| Compound | Space group | System | Functional | Remark | Highest-frequency Γ mode without LO–TO splitting [1/cm] |
|---|---|---|---|---|---|
| Au$_{3}$TaSe$_{3}$S | R3m, #160 | - | SevenNet-l3i5 (machine-learned potential) | without LO-TO splitting | 350 |
| Zr$_{3}$GeO$_{8}$ | Pmm2, #25 | - | SevenNet-0 (machine-learned potential) | without LO-TO splitting | 796 |
| AlInC$_{3}$N$_{6}$ | R3c, #161 | - | PBEsol | without LO-TO splitting | 2249 |
| SnO | Pmn2$_{1}$, #31 | -0.5% [001] uniaxial strain | PBE+D3(BJ) | without LO-TO splitting | 461 |
| AsScSeTe2 | R3m | - | PBE+D3(BJ) | without LO-TO splitting | 255 |
| LiSbBr$_{4}$ | R$\bar{3}$m, #166 | - | PBE+D3(BJ) | without LO-TO splitting | 233 |
| InGa$_{2}$Al$_{3}$N$_{6}$ | P3m1, #156 | -1.6% isotropic strain within the (10$\bar{1}$0) plane | r2SCAN | without LO-TO splitting | 861 |
| InGaN$_{2}$ | P3m1, #156 | -0.75% [1$\bar{1}$00] uniaxial strain | PBEsol | without LO-TO splitting | 648 |